Simulation summary

r2SCAN+rVV10 predicts that the reaction WF6 → WF5* + F* (dissociative adsorption) on bare α-quartz SiO2(0001), closed by siloxane bridges (1.44 nm² cell) (remark: charges from the smooth valence density) has a transition-state Bader charge of the reacting silicon atom of 3.24 e, a transition-state Bader charge of the reacting oxygen atom of -1.38 e, a transition-state Bader charge of the reacting tungsten atom of 3.40 e and a transition-state Bader charge of the reacting fluorine atom of -0.84 e.